crystal & space group & system & method & defect formation energy [eV] \\
\hline
Y$_{3}$ZnN & Pnma, no. 62 & V$_{Zn}$ (q = 0), Zn-rich conditions & r2SCAN & 2.6 \\